## AgCoSeS in Cm
DFT (r2SCAN) results
conduction-band effective mass: 0.39 m0

## strontium calcium silver sulfide (SrCaAg4S4) in C2/m, at the lattice parameters of BaCaAg4S4
SCAN results
theoretical minimum vertical band gap: 1.071 eV

## distrontium silicate in Fddd
DFT (r2SCAN) results
E_f: -3.25 eV atom⁻¹
observed: Sr2SiO4 (phase not stated): formation enthalpy = -2304.5 kJ/mol (298 K)

## cesium potassium mercury oxide (CsKHgO2) in I4mm
DFT (r2SCAN) results
conduction-band effective mass: 0.87 m0